{"formula": "Cu2O(100) with 5.6 bridging OH per nm² (a model of copper's native oxide)", "case": "reaction [C6H6N]* + Hf(NMe2)4 → NMe2* + [C6H6N]Hf(NMe2)3 (Hf(NMe2)4 = tetrakis(dimethylamido)hafnium) at a full inhibitor layer of aniline (bound by aniline + OH* → C6H6N* + H2O; 4.2 per nm²), less one molecule per cell,, 1.43 nm² cell, gas at 10 Pa", "xc": "transition-state theory on rev-vdW-DF2//r2SCAN+rVV10", "remark": "not checked against measurements; a higher saddle may lie on the way; an unconfirmed saddle; in the adsorbed product the ligand only bridges to the surface; the separated products may be too high; with estimated vibrations", "log10 of the net rate per site in s⁻¹, ignoring competing reactions (150 °C)": -29.4, "log10 of the net rate per site in s⁻¹, ignoring competing reactions (250 °C)": -25.1, "log10 of the net rate per site in s⁻¹, ignoring competing reactions (350 °C)": -22.1}
{"formula": "bare Mo(110)", "case": "reaction [CHO2]* + Mo(CO)6 → [CHO2]Mo(CO)5* + CO at a full inhibitor layer of HCOOH (bound by HCOOH → CHO2* + ½ H2; 7.2 per nm²), 1.54 nm² cell, gas at 10 Pa", "xc": "transition-state theory on rev-vdW-DF2//r2SCAN+rVV10", "remark": "not checked against measurements; with estimated vibrations", "log10 of the net rate per site in s⁻¹, ignoring competing reactions (150 °C)": -19.1, "log10 of the net rate per site in s⁻¹, ignoring competing reactions (250 °C)": -16.1, "log10 of the net rate per site in s⁻¹, ignoring competing reactions (350 °C)": -14.1}
{"formula": "bare tungsten(110)", "case": "reaction Hf(OtBu)4 → Hf(OtBu)3* + OtBu* (Hf(OtBu)4 = tetrakis(tert-butoxo)hafnium) at a full inhibitor layer of butanethiol (bound by BuSH → C4H9* + S* + ½ H2; 2.7 per nm²), less one molecule per cell,, 10 Pa gas pressure, 1.48 nm² cell", "xc": "transition-state theory on r2SCAN+rVV10", "remark": "not checked against measurements; from a constrained structure, not a true saddle; the inhibitors move aside, over an unknown barrier; the product can fall back, so it assumes a further step that takes 1 s; with estimated vibrations", "log10 of the net rate per site in s⁻¹, ignoring competing reactions (150 °C)": -14.5, "log10 of the net rate per site in s⁻¹, ignoring competing reactions (250 °C)": -15.9, "log10 of the net rate per site in s⁻¹, ignoring competing reactions (350 °C)": -16.8}
{"formula": "a-Al2O3 with a surface OH coverage of 7.2 per nm²", "case": "reaction O-H* + HfCp(OMe)3 → O-Hf(OMe)3* + CpH (HfCp(OMe)3 = (cyclopentadienyl)trimethoxohafnium), 10 Pa gas pressure, 1.11 nm² cell", "xc": "transition-state theory on optB88-vdW//r2SCAN+rVV10", "remark": "r2SCAN+rVV10 missed its lab check on sticking probabilities; a higher saddle may lie on the way; a lower path may exist; crowded by its periodic images; one patch of a glass that a learned potential made; other bonds change too; the slab has a lower form; with estimated vibrations", "log10 of the net rate per site in s⁻¹, ignoring competing reactions (150 °C)": 1.1, "log10 of the net rate per site in s⁻¹, ignoring competing reactions (250 °C)": 2.5, "log10 of the net rate per site in s⁻¹, ignoring competing reactions (350 °C)": 1.2, "log10 of the net rate per site in s⁻¹, ignoring competing reactions (450 °C)": 0.3}